First-principles data

amorphous 5:1:6 indium-gallium-zinc oxide, Zn atom (neighbours O at 1.98, 1.99, 2.15 and 2.16 Å; H at 1.74 Å; nearest metal Zn at 2.60 Å; 1.74 Å from the defect) at interstitial H (charge -1; as H on metal; nearest metals Zn at 1.7 Å, Zn at 1.7 Å, Zn at 1.8 Å, In at 2.9 Å and Zn at 3.3 Å) | r2SCAN (remark: such values missed their lab check; a learned potential made the glass; usually not the lowest form at this charge; includes a lasting rearrangement of the glass) | ⁶⁷Zn NQCC (C_Q): 13.7 MHz | η_Q: 0.66
isolated neutral Cl–Pb atom pair, head-on approach along the lowest potential curve found, at the stated c.m. energy | scalar-relativistic CCSD(T) (remark: not checked against measurements; lacks spin-orbit coupling, which matters here) | distance of closest approach at 1 eV: 1.872 Å | distance of closest approach at 3 eV: 1.799 Å | distance of closest approach at 10 eV: 1.639 Å | distance of closest approach at 30 eV: 1.419 Å | distance of closest approach at 100 eV: 1.126 Å
Ti-substituted ZrO2 with the tetragonal P42/nmc structure and an Ti cation fraction of 12.5%, fully relaxed, single Zr28Ti4O64 SQS | PBEsol (remark: not checked against measurements; the tetragonal cell is distorted, and is tetragonal only on average) | ε_∞ (mean): 5.71
amorphous SiO2 with 4.1 OH per nm², reaction O-H* + SiMe3(NEt2) → O-SiMe3* + HNEt2 (SiMe3(NEt2) = (diethylamino)trimethylsilane), 1.45 nm² cell | HSE06-D3(BJ)//r2SCAN+rVV10 (remark: r2SCAN+rVV10 missed its lab check on barriers; one patch of a glass that a learned potential made; the adsorbed and transition states count from slightly different forms of the surface; the reference surface relaxed to a lower form; the slab has a lower form) | E_a from the adsorbed state: 0.43 eV
CH3CCHC* → CH2CCHC* + H* on Ni(111) | r2SCAN+rVV10//rev-vdW-DF2 (remark: the same calculation in rev-vdW-DF2 missed its lab check) | reaction barrier measured from the adsorbed reactant: 0.42 eV
HfO2 in the tetragonal P42/nmc structure with Sm replacing 12.5% of the cations, charge-balanced by vacancies on 3.12% of the O sites, fully relaxed, single Hf28Sm4O62 SQS | HSE06 on r2SCAN+rVV10 geometries (remark: not checked against measurements; the tetragonal cell is distorted, and is tetragonal only on average; nearer to cubic than to tetragonal; 4f levels left out) | theoretical band gap E_g (counting any defect levels): 5.96 eV
Nb5Te4 [I4/m, tetragonal], at the r2SCAN equilibrium geometry | HSE06 + Boltzmann transport with a constant mean free path (remark: not checked against measurements) | three-axis average of the transverse orbital MR at a field-mean free path product of 100 T nm: 1.5 % | three-axis average of the transverse orbital MR at a field-mean free path product of 1000 T nm: 53 % | relative resistivity change from orbital motion in a longitudinal magnetic field, averaged over three axes at Bℓ = 100 T nm: 0.90 % | relative resistivity change from orbital motion in a longitudinal magnetic field, averaged over three axes at Bℓ = 1000 T nm: 21 %
interstitial F in amorphous In-Ga-Zn-O with an In:Ga:Zn atomic ratio of 3:1:1, site where it relaxes to a fluoride ion in the -1 charge state, d(F–In) = 2.23, 2.35, 2.52 Å, E_F = E_C, μ_F = ½E(F2) | r2SCAN (remark: a learned potential made the glass; not checked against measurements; one site in one model) | formation energy in charge state -1: -3.05 eV
cyclic CCHCH(O)CHCH adsorbed on the Mo(321) surface | optB88-vdW//rev-vdW-DF2 (remark: the same calculation in rev-vdW-DF2 missed its lab check) | formation energy taking H2O(g), CH4(g) and H2(g) as reference states: 3.88 eV
the gas-phase reaction Ir(cod)Cp → IrCp + cod, cod: 1,5-cyclooctadiene | rev-vdW-DF2//PBE0-D3(BJ) (remark: not checked against measurements) | ΔH_298K of reaction: 496.0 kJ/mol
gas-phase dissociative electron attachment e⁻ + Ta(NtBu)F → TaF + NtBu⁻ | PBE0-D3(BJ)//ωB97X-D3(BJ) (remark: not checked against measurements) | thermochemical threshold E_th(0 K): 5.72 eV
gaseous BHFCl⁻, doublet, anion of: chlorofluoroborane | ωB97X-D3(BJ) (remark: the ion is at best metastable) | zero-point vibrational energy: 0.381 eV
cobalt disilicide [Fm-3m, cubic], free-standing (111) nanofilm (thickness 1.84 nm), 18 atomic layers, Si termination top and bottom, bulk-truncated d_12(Si–Co) = 0.77 Å, ordered H adatoms (8.2 nm⁻²) on the top face only, 300 K, I ∥ [10-1], site-projected within atomic spheres | r2SCAN | relative contribution of atomic layer 12 from the top (silicon) to the ballistic conductance: 1.9 % | relative contribution of atomic layer 13 from the top (silicon) to the ballistic conductance: 2.1 % | relative contribution of atomic layer 14 from the top (cobalt) to the ballistic conductance: 14.4 % | relative contribution of atomic layer 15 from the top (silicon) to the ballistic conductance: 2.0 % | relative contribution of atomic layer 16 from the top (silicon) to the ballistic conductance: 2.3 % | relative contribution of atomic layer 17 from the top (cobalt) to the ballistic conductance: 19.1 %
clean C54-TiSi2(001), F atom (bonded to Si and Ti of the surface) of reacted WF6 (split into F4W (on Si and Ti), F (on Si and Ti) and F (on Ti)), coverage 0.64 × 10¹⁴ cm⁻² | RPBE ΔSCF on r2SCAN+rVV10 geometries (remark: not checked against measurements; the thin slab distorts; the surface is metastable, as it has a lower form; other products may be lower) | chemical shift of the fluorine 1s binding energy relative to fluorine bonded to tungsten in WF6 vapour, corrected by adding the work function of the adsorbate-free surface: -3.76 eV
near-interface oxygen vacancy in a-SiO2/a-InGaZnO4, structural model 2, 0.5 Å into the amorphous InGaZnO4 from interface 1, total charge +2, reaction: H in the O vacancy + H on a nearby anion → the vacancy + H2 | r2SCAN (remark: one path at one site in one model; not checked against measurements) | reverse reaction barrier: 0.80 eV
bare Ru(0001), band of the antisymmetric N-C stretch of CH3 bonded to N (mixed with the skeletal bend at Hf bonded to three N and three Ru; one mode per cell) at the reacting site after the step Hf(NMe2)4 → Hf(NMe2)3* + NMe2*, 1.0 nm² cell | PBEsol (remark: the product may have lower forms) | avg. bond length (stretching bonds): 1.443 Å
Y5Ge4 [Cmce, orthorhombic], r2SCAN-relaxed structure, b < c < a | r2SCAN + Boltzmann transport with a constant mean free path (remark: not checked against measurements) | three-axis average of the transverse orbital MR at a field-mean free path product of 100 T nm: 1.5 % | three-axis average of the transverse orbital MR at a field-mean free path product of 1000 T nm: 44 % | relative resistivity change from orbital motion in a longitudinal magnetic field, averaged over three axes at Bℓ = 100 T nm: 0.95 % | relative resistivity change from orbital motion in a longitudinal magnetic field, averaged over three axes at Bℓ = 1000 T nm: 21 %
monoclinic (P21/c) Hf0.5Zr0.5O2 with Y on 12.5% of the cation sites and compensating vacancies on 3.12% of the O sites, clamped to the polar phase's (001) plane at +2% biaxial strain, in its own lowest orientation, one quasi-random Hf14Zr14Y4O62 cell | r2SCAN (remark: not checked against measurements) | pseudocubic short-axis length: 5.184 Å | middle pseudocubic lattice parameter: 5.192 Å | pseudocubic long-axis length: 5.378 Å
an O dangling bond (backed by one Si) with added H near the interface of SiO2 on Si(110), 5.8 Å into the amorphous SiO2 from interface 1 | HSE06 (remark: one site in one model; a lower structure may be missing; this method missed its lab check) | passivation reaction energy referenced to molecular H2 (E_F at Si mid-gap, negative = exothermic): -2.23 eV
amorphous Sc2O3, reaction Sc-O + H2O → Sc-OH + H-O of one molecule with one Sc-O bond, at one 2.14 Å bond picked as typical, with the attacked Sc bonded to 6 O, and the leaving O to 4 Sc at angles of 97°, 98° and 118° to the bond | PBE0-D3(BJ) on r2SCAN+rVV10 geometries (remark: a learned potential made the glass) | theoretical zone-centre energy gap of the cell prior to the molecule's arrival: 5.94 eV | theoretical Γ–Γ gap of the periodic cell at the reactant-complex geometry: 5.64 eV
BaAl2Si2 [Pnma], r2SCAN structure, axes b < a < c | r2SCAN + SOC + Boltzmann transport with a constant mean free path (remark: the same calculation in r2SCAN missed its lab check; its Fermi surface is small, so slight doping could change this greatly; the mean Hall coefficient's sign depends on the scattering that is assumed; so anisotropic that a polycrystal's value can lie far from the mean) | ordinary Hall effect (OHE) coefficient in a weak a-axis magnetic field at 295 K (negative for electrons): 108 ×10⁻¹⁰ m³/C | ordinary Hall coefficient for B ∥ b and ω_cτ ≪ 1 at 295 K (R_H < 0 for electrons): 32.5 ×10⁻¹⁰ m³/C | 295 K low-field ordinary Hall coefficient (B along c, electrons negative, holes positive): -44.3 ×10⁻¹⁰ m³/C | 295 K ordinary Hall coeff. (low field, avg. over directions, − for electrons, + for holes): 32.1 ×10⁻¹⁰ m³/C
otherwise H-passivated (110) surface of Ge, band of the Ge-H stretch of GeH bonded to three Ge (2 modes per cell) at the reacting site before the step GeH3* → GeH* + H2(g) (at two bonded surface atoms (Ge-GeH3 and Ge-H)), A_cell = 1.4 nm² | r2SCAN+rVV10 (remark: not checked against measurements; this method's intensities are noisy on Si and Ge, and weak ones by twofold or more) | IR intensity per cell with the field normal to the surface: 27 km/mol
the gas-phase dissociative electron attachment e⁻ + SiCpCl2 → SiCpCl⁻ (rearranged) + Cl | PBE0-D3(BJ)//ωB97X-D3(BJ) (remark: not checked against measurements) | thermochemical threshold E_th(0 K): 2.05 eV
H interstitial in amorphous Ga2O3, simulation cell of 180 atoms, sample ID 1, Fermi level at the conduction band bottom, energies vs. ½H2 | HISS (remark: a learned potential made the glass; not checked against measurements) | lowest defect formation energy over all sites, charge state +1: 0.06 eV | formation energy at the most stable site in charge state -1 (hydride only at charge -1): -0.17 eV | minimum formation energy across sites in the -1 charge state (O–H configuration with two electrons trapped nearby): -0.31 eV
La-substituted Pbca Hf0.5Zr0.5O2 (antipolar orthorhombic), La/(all cations) = 6.25%, compensating O vacancy site fraction = 1.56%, fully relaxed, single Hf15Zr15La2O63 SQS | r2SCAN+rVV10 | effective coordination of O atoms: 3.4 | mean bond length around O: 2.144 Å
aqueous half-reaction [AsO(OH)3] + 2 e⁻ ⇌ [AsO2(OH)]²⁻ + H2O | LC-ωPBE-D3(BJ)/SMD//B3LYP-D4 with no outer waters and a literature proton hydration energy (remark: the same calculation in ωB97M-V/SMD missed its lab check; the method's mean absolute error on like measurements is 0.44 V) | E° vs SHE: -0.63 V
atomic Cl adsorbed on amorphous Si3N4 with 4.3 F and 4.3 NH per nm², coverage of 0.86 × 10¹⁴ cm⁻² | r2SCAN+rVV10 (remark: one small patch, and a learned potential made the glass; the surface is metastable, as it has a lower form; a bond of the surface opens) | net atoms-in-molecules (Bader) charge on the adsorbate: -0.78 e | shift in the local vacuum level above the surface upon adsorption: 0.28 eV | absolute value of the Hirshfeld magnetic moment on the adsorbate: 0.00 μ_B
CdTe [F-43m], inclusion of four hexagonally stacked layers on (111), both faces together | PBEsol on r2SCAN geometries | −eΔφ across the fault, going toward the cation face (φ = electrostatic potential): 0.017 eV
B1 magnesium monoxide, carbon diffusing interstitially, path: the lowest for long-range travel, charge 0 | PBEsol (remark: the supercell may bias an open shell's anisotropy; not checked against measurements) | lowest principal value of the elastic dipole difference, saddle point minus orientation-averaged ground state (positive = expansive): -9.2 eV | intermediate principal component of the activation elastic dipole, saddle point minus orientation-averaged ground state (positive if it expands the crystal): 1.9 eV | largest principal value of the saddle-point elastic dipole tensor relative to the orientationally averaged ground-state dipole tensor (positive for lattice expansion): 9.9 eV
a free-standing (111) film of 5 cation layers cut from polar orthorhombic (Pca21) Hf0.5Zr0.5O2, polar axis c, Hf and Zr in alternate planes, at +3% biaxial strain, with 1 × (OH⁻ added on the positive face and H⁺ added on the negative face) per 48 Å² cell | PBEsol on r2SCAN+rVV10 geometries (remark: not checked against measurements; sensitive to the arrangement of H) | vacuum level step across the film (positive-polarization side minus negative-polarization side): 0.86 eV
gaseous FeCpCl(CO)2⁻, doublet, anion of: dicarbonylchloro(cyclopentadienyl)iron | ωB97X-D3(BJ) | integrated spin density on the Cl atom (Hirshfeld partitioning): 0.08 | net spin population on each carbon monoxide ligand by Hirshfeld partitioning: -0.07
conversion of H2O* + Cl* to HCl* + OH* on the Si-terminated (011) slab of RhSi in the MnP structure (unit cell with b < a < c) | RPBE//rev-vdW-DF2 (remark: a lower minimum lies just before the saddle) | activation energy relative to the separately adsorbed reactants: 0.57 eV